First-principles data

At the HSE level, Cd substituting for In in SrIn2P2 (space group R-3m) (1 in 14) (remark: doubtful) shows a substitution energy of 0.7 eV.
At the r²SCAN level, a S substitutional on Sb in Ba2HgSbBi (space group Cmc2_1) (1 in every 6 substituted) (remark: doubtful) shows a substitution energy of -1.6 eV.
At the MACE-MPA-0 (machine-learned potential) level, Pb substituting for Ag in PtAgCu5Al (space group R3m) (1 in 4) shows a substitution energy of 0.5 eV.
According to HSE, an As substitutional on Sn in CaMgSn (space group P4/nmm) (1 in every 8 substituted) (remark: doubtful: it includes the strain energy of another functional's geometry) has a substitution energy of -0.5 eV.
At the optB88-vdW level, a Hf substitutional on Zr (13-fold site) in Zr6CoIn2 (space group P-62m) (1 in every 18 substituted) (remark: doubtful: it includes the strain energy of another functional's geometry) shows a substitution energy of 0.2 eV.
At the BLYP level, a Te substitutional on In in thortveitite-type indium disilicate (1 in every 10 substituted) (remark: doubtful: it includes the strain energy of another functional's geometry) shows a substitution energy of 3.9 eV.
At the r²SCAN level, K substituting for Ba in Ba2CuN2 (space group I4/mmm) (1 in 10) shows a substitution energy of 2.2 eV.
According to r²SCAN, Bi substituting for Sn (site 1 of 2) in Si2GeSn (space group R3m) (1 in 8) has a substitution energy of 1.3 eV.
At the r²SCAN level, S substituting for N (next to 4 Sc and 1 Y) in YSc2N3 (space group Cmcm) (1 in 18) shows a substitution energy of 1.0 eV.
According to r²SCAN+SOC, an In substitutional on Ag in Ta8Ag (space group I4/mmm) (1 in every 5 substituted) (remark: doubtful: it includes the strain energy of another functional's geometry) has a substitution energy of -0.7 eV.
According to r²SCAN+SOC, a Cd substitutional on Al (site 3 of 5) in ZnGa3Al12 (space group P4/mmm) (1 in every 24 substituted) has a substitution energy of 0.6 eV.
According to r²SCAN+rVV10, Pb substituting for Ti in Ti2ZnN (space group P63/mmc) (1 in 16) has a substitution energy of 3.4 eV.
At the r²SCAN+SOC level, a Hg substitutional on Zn (site 2 of 2) in Zr4NiZn3 (space group P4/mmm) (1 in every 12 substituted) (remark: doubtful: it includes the strain energy of another functional's geometry) shows a substitution energy of 0.3 eV.
According to r²SCAN+SOC, a Ca substitutional on Sr (14-fold site) in Sr3Pd (space group Cmcm) (1 in every 18 substituted) (remark: doubtful: it includes the strain energy of another functional's geometry) has a substitution energy of 0.0 eV.
According to r²SCAN, Co substituting for Rh in Ba3CaRh2O9 (space group P-3m1) (1 in 4) (remark: doubtful: the cell isn't fully relaxed) has a substitution energy of 0.2 eV.
At the HSE level, In substituting for Sc in ScTe (space group P63/mmc) (1 in 16) shows a substitution energy of 2.1 eV.
At the PET-OMat-S (machine-learned potential) level, a Co substitutional on Ni (next to 8 Fe and 4 Mn) in Mn3Fe6PdNi2 (space group P4mm) (1 in every 8 substituted) shows a substitution energy of 0.0 eV.
At the r²SCAN+SOC level, P substituting for C (site 2 of 3) in Hf4Zr3C3N4 (space group Cm) (1 in 9) (remark: doubtful: it includes the strain energy of another functional's geometry) shows a substitution energy of 1.4 eV.
At the r²SCAN+SOC level, Hg substituting for In in HfPdIn (space group P31m) (1 in 9) (remark: doubtful: it includes the strain energy of another functional's geometry) shows a substitution energy of 0.2 eV.
At the GGA-PBEsol level, a Sn substitutional on Ga in MoMnFeGa (space group F-43m) (1 in every 8 substituted) shows a substitution energy of 1.1 eV.
According to GGA-PBEsol, a Mg substitutional on Ca in SrCaInN (space group Cmcm) (1 in every 8 substituted) has a substitution energy of 0.4 eV.
At the rVV10 level, a Cl substitutional on Se (site 1 of 5) in Hf4TaSe10 (space group P-3m1) (1 in every 40 substituted) shows a substitution energy of -0.6 eV.
At the GGA-PBEsol level, a Se substitutional on Sb in InAl3P2Sb2 (space group Cmm2) (1 in every 8 substituted) shows a substitution energy of -0.5 eV.
At the r²SCAN level, an Ir substitutional on In in chalcopyrite silver indium diselenide (1 in every 10 substituted) shows a substitution energy of 3.5 eV.